{"formula": "a-In-Sn-O (In:Sn = 5:1) containing an H_i defect", "xc": "DD-PBE0", "remark": "a learned potential made the glass; leaves out levels buried in the valence band", "std. dev. over sites of the occupied H KS level, charge -1 [eV]": 0.22}
{"formula": "a-In-W-O (In:W = 5:1) containing an H_i defect", "xc": "HSE06 (relaxed in HSE06)", "remark": "a learned potential made the glass; probably too shallow; leaves out levels buried in the valence band", "std. dev. over sites of the occupied H KS level, charge -1 [eV]": 0.22}